{"compound": "CaSr2GeO", "space_group": "#123", "method": "r²SCANh", "remark": "doubtful: the cell and its end members may not have kept one structure", "formation energy referenced to the Pm-3m phases of Ca3GeO and Sr3GeO [meV/atom]": 24.49}